Simulation summary

1. Al₃GaP₂Sb₂ (space group Cm, no. 8): r²SCAN+SOC (remark: doubtful: it includes the strain energy of another functional's geometry) enthalpy of formation -0.4 eV/atom
2. Rb2TeS2 (space group Cmc21), +2% biaxial strain in the (001) plane: B3PW91 calculated electronic band gap 2.3 eV
3. Cd₂MgSSe₂ (space group Immm, no. 71): DD-RSH-CAM+SOC calculated Eg^dir 1.568 eV
4. AlRuMo₆C₄ (space group P6̄m2, no. 187), in the unit cell of Ti₆RuAlC₄: DFT (PBEsol) (remark: doubtful) phonon contribution to the basal-plane electrical resistivity at 300 K 68.70 μΩ·cm, c-axis ρe-ph at 300 K 302.1 μΩ·cm, λ 1.396, electronic MFP λe (T = 300 K) 1.233 nm
5. Nb2Cu3 (space group Immm): DFT (PBEsol) Debye temperature from elastic constants 290.7 K
6. ScInTe2 (space group R-3m): DFT (PBEsol) calculated electronic band gap 0.0 eV
7. Ba2SrSO6 (space group Fm-3m), at 1.5 GPa: sX-LDA calculated electronic band gap 5.4 eV
8. Au₅Hf (space group P6̄2m, no. 189): HSE06 hybrid DFT compression modulus 153 GPa
9. Zr₂SiP₃ (space group P4̄m2, no. 115): DFT (PBEsol) ρ 5.140 g cm⁻³, mean nearest-neighbour distance 2.596 angstrom, unit-cell edge length a 3.494 angstrom, cell length c 8.028 angstrom, mean bond length between the Zr site and its 9 nearest neighbours 2.718 angstrom
10. NiAl (space group Cmmm, no. 65): HSE06 hybrid DFT calculated electronic band gap 0.0 eV; vs experimental value: NiAl (CsCl structure, Pm-3m): band gap = 0 eV (metallic, no gap)
11. HfCd (space group P4/nmm): DFT-LDA (remark: doubtful) average Fermi velocity 4.169 10⁵ m/s
12. ScAlN2 (space group Pmc21): SCAN+rVV10 (remark: doubtful: it relaxed to a cell whose proportions differ from the given one's by over 8%) enthalpy of formation -1.8 eV/atom